How well do first-principles methods describe Gd3InC (Pm-3m)?

Lattice constant a
- expt.: 4.953 Å (cubic antiperovskite)
- calculated, DFT-PBE: 4.979 Å